α-cristobalite SiO2(101) with 4.9 single silanols per nm², reaction O-MoCl4* + BEt3 → O-MoEtCl3* + BEt2Cl (ligand swap with a co-reactant; following O-H* + MoCl5 → O-MoCl4* + HCl; the grafted Mo is bonded to one O of the surface), 1.63 nm² cell | r²SCAN+rVV10 | zero-point vibrational energy (ZPVE) correction to the barrier height, measured from the adsorbed state: 0.02 eV | ZPE correction to the transition state energy, referenced to the separated reactants: 0.02 eV | zero-point vibrational energy (ZPVE) correction to the adsorption energy of the reactant before it reacts: 0.01 eV | ΔE_ZPE of the overall reaction, from separated reactants to separated products: -0.02 eV
H/Si(110) at a coverage of one H on every top-layer Si atom, etch step (*Si)(*SiH)2Si(OH) + H2O(g) → (*Si)(*SiH)Si(OH)2 + *SiH2 (H2O breaking the Si-Si chain bond), A_cell = 1.25 nm² | r²SCAN+rVV10 | ZPE correction to Ea (adsorbed state → TS): -0.12 eV | zero-point energy correction to the TS energy with respect to the isolated reactants: -0.04 eV | zero-point vibrational energy (ZPVE) correction to the pre-reaction adsorption energy: 0.08 eV | ΔZPE of reaction, from isolated reactants to product: 0.02 eV
Si0.5Ge0.5(100)-2×1 capped with one F per dimer atom, etch step F2(g) → F (on a further Ge) + F (on its neighbour Ge and a further Ge), with the surface's Ge-Ge parted (the first reaction of F2 near the Si-Ge back bond of (*Ge)2SiF2; once the site has reacted with 1 F2), at a site where one Ge atom starts bonded to Si at 2.37, Ge at 2.43, Ge at 2.44, Ge at 2.44 Å, 1.22 nm² cell | r²SCAN+rVV10 (remark: one random arrangement of the alloy) | ΔZPE of activation from the adsorbed state: -0.02 eV | ZPE correction to the transition-state energy (vs. separated reactants): 0.01 eV | ΔZPE_ads (before reaction): 0.02 eV | ΔZPE of reaction (separated reactants → product): 0.03 eV